compound  space group  system  theory  remark  result
SiC  F4̄3m, No. 216  boron on the silicon sublattice at the C-core 90° Shockley partial dislocation, Burgers vector 1/6⟨112⟩, line along ⟨110⟩, glide plane (111), core structure: glide set, with the double-period reconstruction, one defect per 12.3 Å of line  dielectric-dependent r2SCAN hybrid on r2SCAN geometries  the same calculation in r2SCAN missed its lab check in Si  segregation energy from the bulk (charge state -1) to the dislocation core (charge state 0), Fermi level at mid-gap, sign chosen so that positive means attraction 0.84 eV
Si  Fd3̄m, No. 227  Re substituting for Si at the 30° Shockley partial, Burgers vector 1/6⟨112⟩, line along ⟨110⟩, glide plane (111), core structure: glide set, with its core atoms paired along the line, one defect per 15.4 Å of line  r2SCAN meta-GGA  this method missed its lab check  defect–dislocation binding energy at E_F = E_V + 0.14 eV, positive for attraction 0.38 eV; defect–dislocation binding energy at E_F = E_V + 0.73 eV, positive for attraction 0.32 eV
GaAs  F4̄3m, No. 216  Li_i at the 30° As-core Shockley partial, Burgers vector 1/6⟨112⟩, line along ⟨110⟩, glide plane (111), core structure: glide set, with its core atoms paired along the line, one defect per 16.0 Å of line  r2SCAN meta-GGA  this method missed its lab check in Si; includes the potential of a charged line, which depends on the cell  segregation energy from the bulk (charge state +1) to the dislocation core (charge state -1), Fermi level at mid-gap, sign chosen so that positive means attraction 0.60 eV; defect–dislocation interaction energy at defect charge q = +1, with attraction counted as positive -0.04 eV